Computed values

NbPtZn (Cmcm, #63) by HSE06 (remark: doubtful: it relaxed to a cell whose proportions differ from the given one's by over 8%) → DOS near E_F (about ±0.2 eV) 0.303 states/eV per atom
TaRhIrAl (Pmmm, #47) by vdW-DF-cx → DOS near E_F (about ±0.2 eV) 0.742 states/eV per atom, mean Fermi velocity ⟨v_F⟩ 3.886 10⁵ m/s
VAu (P4/nmm), at 8 GPa by PBEsol → DOS near E_F (about ±0.2 eV) 1.157 states/eV per atom, mean Fermi velocity ⟨v_F⟩ 2.380 10⁵ m/s, spin polarisation near the Fermi level 9.83 %, largest single-site spin moment (m_max) 0.300 Bohr magnetons
Sn₃Sb₂ (P3̄m1, #164) by SCAN → DOS near E_F (about ±0.2 eV) 0.464 states/eV per atom